Simulation summary

When C15H18INO (No. 2) is calculated with r2SCAN+rVV10, the average partial charge on carbon by Bader partitioning is 0.13 e, the average partial charge on hydrogen by Bader partitioning is 0.03 e, the average partial charge on oxygen by Bader partitioning is -1.24 e, the average partial charge on nitrogen by Bader partitioning is -1.27 e and the average partial charge on iodine by Bader partitioning is 0.13 e.